First-principles data

According to r2SCAN, substitutional Mo on Si sites at the (110) twin boundary of MnP-type NiSi (replacing Si at the most open boundary site, coverage of one solute atom per 0.68 nm²) (remark: not checked against measurements) has a ΔE_seg from a substitutional site in bulk NiSi (negative = attractive) of -0.29 eV.